Computed values

- In₂BP₃ [P3m1]: SCAN volume per atom 20.8 Å3/atom